DFT results

Calculations on TiTaNiCu2 (P4/nmm) (-2.4% biaxial strain in the (110) plane) with r²SCAN yield a lattice constant a of 3.121 Å, a lattice constant c of 13.62 Å, a density of 10.39 g/cm³, a mean distance to the nearest neighbour of 2.483 Å, a shortest distance from Ni to its first shell of neighbours of 2.436 Å and a longest distance from Ni to its first shell of neighbours of 2.628 Å.
With HSE06+D3(BJ), we obtain for orthorhombic ordered SiS<sub>1.5</sub>Se<sub>0.5</sub> (Fmm2) (external pressure of 12 GPa) a density of states within about 0.2 eV of the Fermi level of 0.268 states/eV per atom.
Calculations on tetragonal Zr<sub>4</sub>HfC<sub>4</sub> (I4/m) with r²SCAN+SOC (remark: doubtful: it includes the strain energy of another functional's geometry) yield a formation energy of -0.99 eV per atom.
Calculations on tetragonal ordered Nb<sub>0.8</sub>Ta<sub>0.2</sub>C (I4/m) with PBEsol+DMFT yield a largest lasting moment of a d shell in the paramagnet of 0.050 μB, a largest instantaneous moment of a d shell of 1.653 μB and a mass enhancement of the quasiparticles of 1.049.
Calculations on monoclinic HfPt<sub>2</sub>Se<sub>6</sub> (C2/m) with DFT-LDA (remark: doubtful: it includes the strain energy of another functional's geometry) yield a formation energy of -0.65 eV per atom.
With r²SCAN, we obtain for orthorhombic Co<sub>7</sub>Ni<sub>5</sub> (Pmm2) (+3% axial strain in the [001] direction) a density of states within about 0.4 eV of the Fermi level of 0.980 states/eV per atom, a spin polarisation near the Fermi level of -73.71 % and a largest spin moment on one atom of 1.913 μB.
With HSE, we obtain for tetragonal HfO<sub>2</sub> (+0.8% axial strain in the [110] direction) a calculated band gap of 6.34 eV. When unstrained HfO2 (monoclinic, P21/c) is measured, the band gap is 5.7 eV.
Calculations on anti-CdI2-type Ta<sub>2</sub>C (-4.5% isotropic strain within the (10-10) plane) with r²SCAN yield a density of states within about 0.2 eV of the Fermi level of 0.194 states/eV per atom, an energy relative to the unstrained cell of 104.6 meV/atom and a mean in-plane stress, positive in tension of -28.55 GPa.
Calculations on Ti4AuAl3 (P4/mmm) with GGA-PBEsol yield a bulk modulus of 128 GPa.
With PET-OMAD-S (machine-learned potential), we obtain for monoclinic CuHg<sub>2</sub>TlSe<sub>4</sub> (Cm) a formation energy of -0.18 eV per atom.
With GGA-PBEsol, we obtain for cubic K<sub>3</sub>MoSe<sub>4</sub> (I-43m) a calculated band gap of 0.00 eV.
Calculations on CoCuAl2 (Cmme) with GGA-PBEsol yield a bulk modulus of 160 GPa.